F6SrVZn (space group P312) / LDA / formation energy -3.02 eV per atom
ZrMoS4 (space group Pmmn) / BEEF-vdW / formation energy -1.05 eV per atom